{"formula": "WSBr", "sg": "F-43m", "case": "substitutional niobium impurity at the tungsten site (Nb_W), 1 of 8 replaced", "xc": "BLYP", "remark": "doubtful: it includes the strain energy of another functional's geometry", "substitutional energy [eV]": -1.4}